1. La$_6$Ru$_2$Zn (C2/m, No. 12): r2SCAN average DOS within approximately ±0.2 eV of the Fermi level 0.952 states/eV per atom
2. Zr$_3$W$_3$N$_4$ (C2, No. 5): HSE06 average DOS within approximately ±0.2 eV of the Fermi level 0.344 states/eV per atom
3. MgSc$_2$Ge$_2$ (P4/mbm, No. 127): r2SCAN+D3(BJ)-ATM average DOS within approximately ±0.2 eV of the Fermi level 0.277 states/eV per atom
4. Sc5CoAg4 (P4/mmm): PBEsol average DOS within approximately ±0.2 eV of the Fermi level 0.861 states/eV per atom, near-E$_F$ spin polarization -1.96 %, largest local magnetic moment (spin contribution) 0.742 Bohr magnetons
5. Hf$_4$NiGe (I422, No. 97): optB86b-vdW average DOS within approximately ±0.2 eV of the Fermi level 1.153 states/eV per atom
6. Ru4RhPt3 (P4mm), (110) surface, 7.6 Å film: PBEsol average DOS within approximately ±0.2 eV of the Fermi level 1.346 states/eV per atom
7. BaInP, (100) film, about 8 Å thick (on the ordered crystal's own axes), with Ca for the outermost Ba: WC average DOS within approximately ±0.2 eV of the Fermi level 0.280 states/eV per atom
8. FeRhPd (P4/nmm, No. 129): LDA average DOS within approximately ±0.2 eV of the Fermi level 1.147 states/eV per atom, near-E$_F$ spin polarization 6.18 %, largest local magnetic moment (spin contribution) 2.544 Bohr magnetons
9. titanium ditelluride (R$\bar{3}$m, No. 166), free-standing 2D crystal, 1 ML: HSE06+D3(BJ) average DOS within approximately ±0.2 eV of the Fermi level 0.312 states/eV per atom
10. ScMoB$_2$(010) slab (Amm2, No. 38), thickness t = 8.1 Å: HSE06 average DOS within approximately ±0.2 eV of the Fermi level 0.493 states/eV per atom
11. NbNi2 (Cmcm): vdW-DF3-opt1 average DOS within approximately ±0.2 eV of the Fermi level 0.723 states/eV per atom
12. Y$_3$Rh$_2$NiIn$_3$(10$\bar{1}$0) slab (P$\bar{6}$2m, No. 189), thickness t = 12.8 Å: HSE06 average DOS within approximately ±0.2 eV of the Fermi level 0.530 states/eV per atom
13. ZrTaW2C4 (P21/m), (010) surface, 4.7 Å film: r2SCAN+D3(BJ)+SOC average DOS within approximately ±0.2 eV of the Fermi level 0.426 states/eV per atom
14. SrCuGaN(100) slab (P4/nmm, No. 129), thickness t = 3.7 Å: r2SCAN+SOC (remark: doubtful) average DOS within approximately ±0.2 eV of the Fermi level 0.287 states/eV per atom
15. TbCuSb2 (P4/nmm), (101) surface, 7.8 Å film: PBEsol average DOS within approximately ±0.2 eV of the Fermi level 2.008 states/eV per atom, near-E$_F$ spin polarization -84.51 %, largest local magnetic moment (spin contribution) 5.793 Bohr magnetons
16. ScCoGe(10$\bar{1}$0) slab (P$\bar{6}$2m, No. 189), thickness t = 16.5 Å: PBEsol average DOS within approximately ±0.2 eV of the Fermi level 0.768 states/eV per atom
17. ZrIr$_4$Sn$_6$, slab model of the (001) surface, thickness ≈ 10 Å, indices referred to the ordered cell: PBEsol average DOS within approximately ±0.2 eV of the Fermi level 0.496 states/eV per atom
18. BaSc$_2$S$_3$(11$\bar{2}$0) slab (P$\bar{3}$m1, No. 164), thickness t = 9.5 Å: vdW-DF3-opt2 average DOS within approximately ±0.2 eV of the Fermi level 0.616 states/eV per atom
19. La$_2$InGe (Amm2, No. 38): PBEsol average DOS within approximately ±0.2 eV of the Fermi level 1.028 states/eV per atom, mean carrier speed at the Fermi energy 2.240 10⁵ m/s, Voigt–Reuss–Hill shear modulus 27.31 GPa, Young's modulus E in the Hill approximation 70.82 GPa, Hill-averaged Poisson ratio 0.297, longitudinal sound velocity v$_l$ (polycrystalline) 3.745 km s⁻¹
20. LaAg$_2$Zn$_2$(100) slab (I4/mmm, No. 139), thickness t = 8.5 Å: PBEsol (remark: doubtful) average DOS within approximately ±0.2 eV of the Fermi level 0.615 states/eV per atom
21. Pt$_7$SnSb$_2$ (I4/mmm, No. 139): r2SCAN+SOC average DOS within approximately ±0.2 eV of the Fermi level 0.227 states/eV per atom
22. Zr4PtCu, (100) film, about 10 Å thick: MS-B86bl average DOS within approximately ±0.2 eV of the Fermi level 1.117 states/eV per atom
23. Ag3Cu4 (R-3m): WC average DOS within approximately ±0.2 eV of the Fermi level 0.278 states/eV per atom
24. Pt8Sb (I4/mmm), (100) surface, 8.4 Å film: HSE06 average DOS within approximately ±0.2 eV of the Fermi level 0.722 states/eV per atom
25. ScPtAgIn, slab model of the (110) surface, approx. thickness 12 Å, Li instead of the outermost Ag: r2SCAN average DOS within approximately ±0.2 eV of the Fermi level 0.510 states/eV per atom
26. Ag$_2$AsS$_3$(010) slab (Imm2, No. 44), thickness t = 22.8 Å: r2SCAN+D3(BJ)-ATM average DOS within approximately ±0.2 eV of the Fermi level 0.362 states/eV per atom
27. MoPt$_3$Ni$_3$(0001) slab (P6$_3$/m, No. 176), thickness t = 6.4 Å: HSE06 average DOS within approximately ±0.2 eV of the Fermi level 0.565 states/eV per atom
28. Ti$_2$CrAg(110) slab (P4/mmm, No. 123), thickness t = 6.4 Å: r2SCAN average DOS within approximately ±0.2 eV of the Fermi level 1.203 states/eV per atom
29. Y$_2$IrNi(100) slab (P2$_1$/m, No. 11), thickness t = 15.6 Å: LDA average DOS within approximately ±0.2 eV of the Fermi level 0.609 states/eV per atom
30. Y2Al3Si2 (C2/m), (001) surface, 6.4 Å film: LDA average DOS within approximately ±0.2 eV of the Fermi level 0.353 states/eV per atom
31. CaZn$_2$Si$_2$(100) slab (I4/mmm, No. 139), thickness t = 8.3 Å: LDA (remark: doubtful) average DOS within approximately ±0.2 eV of the Fermi level 0.309 states/eV per atom
32. TaNbInC(11$\bar{2}$0) slab (P$\bar{6}$m2, No. 187), thickness t = 7.9 Å: HSE06 average DOS within approximately ±0.2 eV of the Fermi level 0.538 states/eV per atom